First-principles data

## Cu (Fm-3m), free-standing 1.14 nm thick (110) film, 9 atomic layers
PBEsol on rescaled r2SCAN geometries results
remark: this method missed its lab check on elements' work functions
Φ: 4.43 eV

## hexagonal Os (No. 194), freestanding 3.09 nm (10-10) film, atomic layers: 26, termination: Os (both surfaces), as-cut outer layer spacing: 0.79 Å
PBEsol on rescaled r2SCAN geometries results
remark: this method missed its lab check on elements' work functions
Φ: 5.19 eV

## H/Ru(0001) adlayer system with atomic H, periodic surface cell of 1.02 square nanometres
rev-vdW-DF2 results
work function at a coverage of 15.7 per nm²: 5.20 eV
average Bader charge per adsorbate at a coverage of 15.7 nm⁻²: -0.23 e
work function at a coverage of 17.7 per nm²: 5.10 eV
average Bader charge per adsorbate at a coverage of 17.7 nm⁻²: -0.19 e
work function at a coverage of 21.6 per nm²: 4.93 eV
average Bader charge per adsorbate at a coverage of 21.6 nm⁻²: -0.15 e

## cyclopentadienyl adsorbates on the Al/Ni-terminated NiAl(110) surface, periodic surface cell of 1.64 square nanometres
rev-vdW-DF2 results
work function at a coverage of 5.5 per nm²: 4.34 eV
average Bader charge per adsorbate at a coverage of 5.5 nm⁻²: -0.63 e

## TiN(100) surface carrying 11.2 adsorbed bromine atoms per nm², with no adsorbates beforehand, in-plane supercell area: 0.71 nm2
rev-vdW-DF2//r2SCAN+rVV10 results
remark: a rebuilt layer, which a real surface needn't reach
electron work function: 5.82 eV
shift in work function (ΔΦ) caused by the surface modification: 2.64 eV

## CO overlayer on Rh(111), periodic surface cell of 1.01 square nanometres
rev-vdW-DF2 results
remark: the surface itself rearranges; a forced packing, past saturation
work function at a coverage of 16.9 per nm²: 7.30 eV
average Bader charge per adsorbate at a coverage of 16.9 nm⁻²: -0.17 e

## cubic RuAl (No. 221), freestanding 0.63 nm (110) film, thickness: 3 atomic layers, adsorbate: O (ordered, top side only), coverage: 7.9 atoms/nm²
RPBE on rescaled r2SCAN geometries results
remark: this method missed its lab check on elements' work functions
work function Φ averaged over both faces: 5.15 eV

## free-standing monolayer 1H-NbS2 with one S vacancy in the upper face, in a periodic sheet of 47 atoms
rev-vdW-DF2 results
work function (upper face): 6.08 eV

## bare cubic TaN(100), in-plane supercell area: 0.77 nm2
rev-vdW-DF2//r2SCAN+rVV10 results
electron work function: 3.52 eV

## NiSi (Pnma), free-standing 1.84 nm thick (010) film, 11 atomic layers, with 3.5 F atoms/nm² adsorbed in an ordered layer on the top face
RPBE on rescaled r2SCAN geometries results
remark: this method missed its lab check on elements' work functions
work function Φ averaged over both faces: 4.91 eV

## cubic CoSi2 (No. 225), freestanding 1.24 nm (100) film, thickness 9 atomic layers, two Si-terminated surfaces, plus an ordered top-side Cl adlayer, areal density 7.1 at./nm²
RPBE on rescaled r2SCAN geometries results
remark: this method missed its lab check on elements' work functions
work function Φ averaged over both faces: 5.05 eV

## molybdenum (110) surface, bare before adsorption, with 10.7 × 10¹⁴ Cl atoms/cm² adsorbed, in-plane supercell area: 0.84 nm2
r2SCAN+rVV10 results
remark: this method missed its lab check on level shifts
electron work function: 5.34 eV
shift in work function (ΔΦ) caused by the surface modification: 0.68 eV

## Co (P63/mmc), free-standing 0.87 nm diameter [2-1-10] nanowire, 14 atoms per repeat
RPBE on rescaled PBEsol geometries results
remark: this method missed its lab check on elements' work functions
Φ: 4.31 eV

## coherent epitaxial Mg film on Mo(100), 3 ML film
r2SCAN+rVV10 results
remark: the slab's magnetism may be an artefact
surface work function: 3.66 eV
d_min(first layer–Mo_sub): 2.86 angstrom
magnitude of the Hirshfeld spin moment per top-layer atom: 0.00 Bohr magnetons

## adlayer of atomic Ti on Si/Ti-terminated C54-TiSi2(131) (axes a < b < c), periodic surface cell of 1.11 square nanometres
rev-vdW-DF2 results
remark: the surface itself rearranges; lies above a mixture of thinner and denser layers in rev-vdW-DF2; the program warned about an electronic state
work function at a coverage of 5.4 per nm²: 3.52 eV
average Bader charge per adsorbate at a coverage of 5.4 nm⁻²: 0.55 e
work function at a coverage of 7.2 per nm²: 3.79 eV
average Bader charge per adsorbate at a coverage of 7.2 nm⁻²: 0.47 e

## cubic NiSi2 (No. 225), freestanding 1.24 nm (111) film, 12 atomic planes, both surfaces ending in Si 0.78 Å above the adjacent Ni plane as cut, ordered Cl overlayer adsorbed on the upper surface at a coverage of 8 atoms nm⁻²
r²SCAN results
remark: this method missed its lab check on elements' work functions
work function Φ averaged over both faces: 5.08 eV

## cubic RuSi (No. 221), freestanding 0.21 nm (110) film, thickness of 1 atomic plane
RPBE on rescaled r2SCAN geometries results
remark: this method missed its lab check on elements' work functions
Φ: 4.77 eV

## adlayer of atomic Si on Si-terminated tetragonal WSi2(112), periodic surface cell of 1.24 square nanometres
rev-vdW-DF2 results
work function at a coverage of 0.8 per nm²: 4.66 eV
average Bader charge per adsorbate at a coverage of 0.8 nm⁻²: 0.02 e
work function at a coverage of 2.4 per nm²: 4.69 eV
average Bader charge per adsorbate at a coverage of 2.4 nm⁻²: 0.04 e
work function at a coverage of 4.8 per nm²: 4.54 eV
average Bader charge per adsorbate at a coverage of 4.8 nm⁻²: 0.02 e

## NO overlayer on Ni(111), periodic surface cell of 0.85 square nanometres
rev-vdW-DF2 results
work function at a coverage of 14.2 per nm²: 5.87 eV
average Bader charge per adsorbate at a coverage of 14.2 nm⁻²: -0.37 e
work function at a coverage of 15.3 per nm²: 6.38 eV
average Bader charge per adsorbate at a coverage of 15.3 nm⁻²: -0.41 e

## coherent epitaxial Cu film on Ni(111), 1 ML film
r2SCAN+rVV10 results
surface work function: 5.07 eV
d_min(first layer–Ni_sub): 2.49 angstrom
Bader partial charge per atom in the first layer: -0.01 e
magnitude of the Hirshfeld spin moment per top-layer atom: 0.02 Bohr magnetons
top-layer ε_d relative to E_F: -2.61 eV

## IrSi(011) (Si termination, axes b < a < c) with a C2H4 adlayer, periodic surface cell of 1.57 square nanometres
rev-vdW-DF2 results
work function at a coverage of 0.6 per nm²: 4.79 eV
average Bader charge per adsorbate at a coverage of 0.6 nm⁻²: -0.71 e
work function at a coverage of 4.4 per nm²: 4.24 eV
average Bader charge per adsorbate at a coverage of 4.4 nm⁻²: -0.75 e
work function at a coverage of 5.1 per nm²: 4.17 eV
average Bader charge per adsorbate at a coverage of 5.1 nm⁻²: -0.76 e

## layer of OH adsorbed on the silicon-terminated (10-11) face of hexagonal-phase MoSi2, periodic surface cell of 1.07 square nanometres
rev-vdW-DF2 results
work function at a coverage of 0.9 per nm²: 4.83 eV
average Bader charge per adsorbate at a coverage of 0.9 nm⁻²: -0.80 e
work function at a coverage of 9.4 per nm²: 4.46 eV
average Bader charge per adsorbate at a coverage of 9.4 nm⁻²: -0.79 e

## IrAl (Pm-3m), free-standing 0.44 nm diameter [111] nanowire, 6 atoms per repeat, as Al3Ir3
r²SCAN results
remark: this method missed its lab check on elements' work functions; magnetic here, unlike the bulk, perhaps spuriously
Φ: 4.73 eV

## clean Ir(111) surface, in-plane supercell area: 0.76 nm2
r2SCAN+rVV10 results
electron work function: 5.65 eV